The (001) surface of VNbO4 (C2/m) (18.7 Å film) was studied in AM05, where its DOS within ~0.2 eV of EF equals 0.585 states/eV per atom, its near-EF spin polarization equals 99.71 % and its highest spin moment of any atom equals 1.774 μ_B.

The (1 0 0) facet of tetragonal BaCaSb (P4/nmm, No. 129) (4.9 Å slab) was studied in LDA, where its DOS within ~0.2 eV of EF equals 1.622 states/eV per atom.

Within r²SCAN+SOC, the (1 1 0) facet of tetragonal Ta5W (P4/mmm, No. 123) (9.2 Å slab) (remark: doubtful) is found to have a DOS within ~0.2 eV of EF of 0.951 states/eV per atom.

monoclinic Au3Ag4 (C2/m, No. 12) was studied in HISS, where its DOS within ~0.2 eV of EF equals 0.201 states/eV per atom.

Within HSE, the (10-10) facet of trigonal Mn2Ga2Ge (P-3m1, No. 164) (7.1 Å slab) is found to have a DOS within ~0.2 eV of EF of 0.261 states/eV per atom, a near-EF spin polarization of -1.85 % and a highest spin moment of any atom of 3.914 μ_B.

A (100) film of LaNi2SnP (roughly 11 angstroms thick, using the ordered phase's crystallographic axes) was studied in r²SCAN, where its DOS within ~0.2 eV of EF equals 0.625 states/eV per atom.

Within r²SCAN+rVV10, the (1 1 0) facet of tetragonal Ti2CrRh (P4/mmm, No. 123) (8.5 Å slab) is found to have a DOS within ~0.2 eV of EF of 0.802 states/eV per atom, a near-EF spin polarization of -54.91 % and a highest spin moment of any atom of 3.190 μ_B.

The (001) surface of Sc3Se2S (Immm) (17.1 Å film) was studied in GGA-PBEsol, where its DOS within ~0.2 eV of EF equals 0.505 states/eV per atom.

Within HSE, the (1 1 0) facet of cubic CaZn (Pm-3m, No. 221) (20.4 Å slab) is found to have a DOS within ~0.2 eV of EF of 0.569 states/eV per atom.

Within OFR2, the (10-10) facet of hexagonal Mn5Ir (P-62m, No. 189) (7.6 Å slab) is found to have a DOS within ~0.2 eV of EF of 1.278 states/eV per atom.

Within GGA-PBEsol, the (110) surface of Zr2CoGe (P21/m) (9.0 Å film) is found to have a DOS within ~0.2 eV of EF of 0.968 states/eV per atom.

Within HSEsol, the (1 1 0) facet of tetragonal VW3Cr4 (P4/mmm, No. 123) (4.2 Å slab) is found to have a DOS within ~0.2 eV of EF of 1.012 states/eV per atom.

The (1 1 0) facet of tetragonal Nb2RhCo (P4/mmm, No. 123) (7.9 Å slab) was studied in HSE, where its DOS within ~0.2 eV of EF equals 0.712 states/eV per atom.

Within HSE, the (100) surface of NbPd7 (I4/mmm) (3.9 Å film) is found to have a DOS within ~0.2 eV of EF of 0.292 states/eV per atom.

Within mBEEF, tetragonal Sc5Pt4Zn (P4/mmm, No. 123) is found to have a DOS within ~0.2 eV of EF of 0.506 states/eV per atom.

The (1 1 0) facet of tetragonal CoPt4Pd (P4/mmm, No. 123) (5.8 Å slab) was studied in r²SCAN, where its DOS within ~0.2 eV of EF equals 1.208 states/eV per atom, its near-EF spin polarization equals -26.12 % and its highest spin moment of any atom equals 2.310 μ_B.

A (100) film of Y5P4S (parent-cubic {310} orientation, with a thickness of about 9 Å) was studied in r²SCAN, where its DOS within ~0.2 eV of EF equals 0.226 states/eV per atom.

Within HISS, the (10-10) surface of ZrCu3 (P63/mmc) (9.7 Å film) is found to have a DOS within ~0.2 eV of EF of 0.354 states/eV per atom.

Within HSE, the (1 0 0) facet of tetragonal Nb2MoGa2 (P4/mbm, No. 127) (13.5 Å slab) is found to have a DOS within ~0.2 eV of EF of 0.444 states/eV per atom.

The (1 0 0) facet of orthorhombic SrNiGe2 (Cmmm, No. 65) (10.3 Å slab) was studied in GGA-PBEsol, where its DOS within ~0.2 eV of EF equals 0.589 states/eV per atom.

Within BLYP, the (1 0 0) facet of tetragonal BaZn2Bi2 (I4/mmm, No. 139) (7.5 Å slab) (remark: doubtful) is found to have a DOS within ~0.2 eV of EF of 0.387 states/eV per atom.

Within MVS, the (1 0 1) facet of tetragonal Hf4SiP (P4/mcc, No. 124) (10.1 Å slab) is found to have a DOS within ~0.2 eV of EF of 0.478 states/eV per atom.

orthorhombic MgPtPd4 (Cmmm, No. 65) was studied in SOGGA, where its DOS within ~0.2 eV of EF equals 1.044 states/eV per atom.

The (1 0 0) facet of orthorhombic Fe2PdAl2B2 (Cmmm, No. 65) (5.8 Å slab) was studied in HSE, where its DOS within ~0.2 eV of EF equals 0.239 states/eV per atom, its near-EF spin polarization equals -7.04 % and its highest spin moment of any atom equals 2.613 μ_B.